Simulation summary

When a free-standing (100) slab of nonpolar orthorhombic (Pbcn) Hf0.5Zr0.5O2 with 6 cation layers (indexed with a = 4.9 Å, b = 5.7 Å, c = 5.2 Å, alternating Hf/Zr planes, +1.5% in-plane biaxial strain, unpassivated) is calculated with HSE06 on r2SCAN+rVV10 geometries (remark: this method missed its lab check; the k-mesh can miss a band edge), the ionisation energy (from the bulk band edge, mean of both faces) is 8.72 eV. We ran HSE06 on r2SCAN+rVV10 geometries on a freestanding ZrO2 membrane with (100) faces and 6 cation layers, derived from the antipolar orthorhombic Pbca polymorph (indices referred to a 10.1 × 5.3 × 5.1 Å cell, 1 × (2 N substituting for 3 O) per 27 Å² surface cell on each side) (remark: this method missed its lab check; the k-mesh can miss a band edge) and found that its ionisation energy (from the bulk band edge, mean of both faces) is 6.73 eV. We ran r2SCAN+rVV10 on an unsupported 8-cation-layer (101) slab cleaved from ferroelectric o-HfO2 (Pca21) (biaxially strained by +1.5%, bare surfaces, polar axis [001]) (remark: the same calculation in HSE06 missed its lab check; it may have no barrier to the lower form; only metastable; the k-mesh can miss a band edge) and found that its ionisation energy (from the bulk band edge, polarization's positive face) is 5.66 eV and its ionisation energy (from the bulk band edge, polarization's negative face) is 7.77 eV. We ran one-shot HSE06 on r2SCAN+rVV10 orbitals and geometries on C2/m β-Ga2O3 as a free-standing (100) film of 4 cation layers (clean slab, indexed to a 12.2 × 3.0 × 5.8 Å bulk cell) (remark: this method missed its lab check; the k-mesh can miss a band edge) and found that its ionisation energy (from the bulk band edge, mean of both faces) is 8.20 eV. When a free-standing (001) film of 10 cation layers cut from rutile (P42/mnm) TiO2 (2×2 cell, with 4 H2O taken up on each face per 84 Å² cell) is calculated with r2SCAN+rVV10 (remark: not checked against measurements; sensitive to the arrangement of H; the k-mesh can miss a band edge), the ionisation energy (mean of both faces) is 6.72 eV, the electron affinity (mean of both faces) is 4.21 eV and the theoretical band gap (counting any surface states) is 2.52 eV. We ran r2SCAN+rVV10 on a free-standing (10-11) film of 3 cation layers cut from hexagonal (P-3m1) La2O3 (clean slab, indexed to a 3.9 × 3.9 × 6.1 Å bulk cell) (remark: not checked against measurements; the film left that phase as it relaxed, and what it became depends on the search; the k-mesh can miss a band edge) and found that its ionisation energy (face with the higher vacuum level) is 3.05 eV, its ionisation energy (face with the lower vacuum level) is 2.27 eV, its electron affinity (face with the higher vacuum level) is 1.75 eV, its electron affinity (face with the lower vacuum level) is 0.97 eV and its theoretical band gap (counting any surface states) is 1.30 eV.